Simulation summary

| formula | symmetry | case | method | E_exf (HSE06+MBD-FI) [meV Å⁻²] |
|---|---|---|---|---|
| STl2 | P63/mmc | scheme: MBD-FI, parts: layers | HSE06+MBD-FI (on r2SCAN+rVV10's structures, with its gain from restacking) | 18.2 |